DFT results

We ran SevenNet-l3i5 (machine-learned potential) on ordered Mg0.5Zn0.5O [P-4m2] (+1% biaxial strain in the (001) plane) and found that its E_strained − E_unstrained is 0.718 meV atom⁻¹ and its average in-plane normal stress (+ tensile, − compressive) is 0.916 GPa.

We ran PET-OMat-S (machine-learned potential) on ClNZn2 [P3m1] and found that its Hill-averaged shear modulus G_H is 15.62 GPa, its aggregate Young's modulus Y (VRH) is 41.63 GPa, its stiffness matrix element C11 is 123.3 GPa, its stiffness matrix element C12 is 54.22 GPa, its stiffness matrix element C13 is 8.70 GPa and its stiffness matrix element C33 is 46.32 GPa.

When Sr2PbZrO6 [P4/mmm] is calculated with DFT-PBEsol, the volume per atom is 14.6 A^3/atom.

We ran DFT-PBE on ScLuO3 [C2/m] and found that its crystallographic density D_x is 7.170 g cm⁻³, its nearest-neighbor distance averaged over all atoms is 2.138 Å, its unit cell dimension a is 12.84 Å, its length of lattice vector b is 3.296 Å, its c-axis length is 6.422 Å and its cell angle beta (conventional cell) is 114.1 deg.